First-principles data

At the r2SCAN+rVV10 level, dicobalt hexacarbonyl tert-butylacetylene adsorbed on GaN(0001), with OH on three in four of the top Ga atoms and H2O on the rest (molecular adsorption, coverage 0.95 nm⁻²) (remark: the slab has an unscreened polarization field; the surface is metastable, as it has a lower form) shows a smallest interatomic distance between non-bonded adsorbate H and surface O atoms of 2.33 Å.